First-principles data

Within DFT-PBEsol, the (112̄0) face of SiC (carborundum) in R3m (4.6 Å slab) is found to have a surface energy σ of 2.79 J/m². In the lab, SiC (hexagonal, P63mc) shows a mean surface energy of 3 J/m².
Within WC, the (010) surface of TiPtNiAl3 in Amm2 (5.8 Å film) (remark: doubtful: it includes the strain energy of another functional's geometry) is found to have a surface energy σ of 1.94 J/m².
The (11-20) surface of BiCu in P63/mmc (6.6 Å film) was studied in DFT-PBE, where its surface energy σ equals 0.59 J/m².
Within DFT-PBEsol, the CoPtGeSi (100) surface in P2₁ (9.6 Å slab) (remark: doubtful: it includes the strain energy of another functional's geometry) is found to have a surface energy σ of 0.97 J/m².
Within DFT-PBEsol, the (010) surface of CuIn2 in C2/m (3.5 Å film) is found to have a surface energy σ of 0.74 J/m².
Within RPBE, the ReRu₃ (0001) surface in P6₃/mmc (8.7 Å slab) (remark: doubtful: it includes the strain energy of another functional's geometry) is found to have a surface energy σ of 2.70 J/m².
The (010) surface of Sc3In2N5 in Immm (6.9 Å film) was studied in RPBE (remark: doubtful: it includes the strain energy of another functional's geometry), where its surface energy σ equals 0.64 J/m².
Within MACE-MPA-0 (machine-learned potential), the ordered In₀.₇₅Ga₀.₂₅N (010) surface in Cm (5.2 Å slab) is found to have a surface energy σ of 1.34 J/m².
the TiCrP (101̄0) surface in P6̄2m (16.5 Å slab) was studied in DFT-PBEsol (remark: doubtful), where its surface energy σ equals 2.85 J/m².
the InAlNSb (112̄0) surface in R3m (5.8 Å slab) was studied in PET-OMAD-S (machine-learned potential), where its surface energy σ equals 0.50 J/m².
the PtAu₃ (010) surface in C2/m (7.1 Å slab) was studied in EAM (force field), where its surface energy σ equals 0.73 J/m².
Within DFT-PBE, the EuAl₂Si₂ (112̄0) surface in P3̄m1 (6.3 Å slab) is found to have a surface energy σ of 0.98 J/m².
The (11-20) surface of MoP in P-6m2 (8.1 Å film) was studied in DFT-PBEsol (remark: doubtful: it includes the strain energy of another functional's geometry), where its surface energy σ equals 2.73 J/m².
The (010) surface of HfTiSi2 in Pmc21 (10.3 Å film) was studied in DFT-PBE, where its surface energy σ equals 2.35 J/m².
Within DFT-r2SCAN, the NiAs-type SnCu (101̄0) surface (10.7 Å slab) (remark: doubtful: it includes the strain energy of another functional's geometry) is found to have a surface energy σ of 0.87 J/m².
Within AM05, the 2H-aluminum monophosphide (101̄0) surface (10.1 Å slab) (remark: doubtful: it includes the strain energy of another functional's geometry) is found to have a surface energy σ of 0.79 J/m².
the ordered Mg₀.₂₅Zn₀.₇₅O (010) surface in Cm (8.2 Å slab) was studied in MACE-MPA-0 (machine-learned potential), where its surface energy σ equals 1.04 J/m².
the AgFeAs (001) surface in P4/nmm (18.3 Å slab) was studied in revPBE (remark: doubtful: it includes the strain energy of another functional's geometry), where its surface energy σ equals 0.55 J/m².
the Ni₃Cd₂Sn₂ (001) surface in C2/m (4.9 Å slab) was studied in DFT-PBE, where its surface energy σ equals 0.78 J/m².
the beta-bismuth trioxide (001) surface (8.3 Å slab) was studied in PET-OMAD-S (machine-learned potential), where its surface energy σ equals 0.67 J/m².
the InGaAlAs₃ (010) surface in Imm2 (4.1 Å slab) was studied in DFT-r2SCAN, where its surface energy σ equals 0.57 J/m².
The (010) surface of Ga in Cmce (7.6 Å film) was studied in DFT (LDA) (remark: doubtful: it includes the strain energy of another functional's geometry), where its surface energy σ equals 1.04 J/m². In experiments on Ga (Cmce), the mean surface energy is 0.77 J/m² (293 K).
the RuFe₂Ni (110) surface in P4/mmm (8.4 Å slab) was studied in DFT-PBE (remark: doubtful: it includes the strain energy of another functional's geometry), where its surface energy σ equals 2.12 J/m².
Within DFT-PBEsol, the (111) surface of Cs2ZrI6 in Fm-3m (20.0 Å film) is found to have a surface energy σ of 0.06 J/m².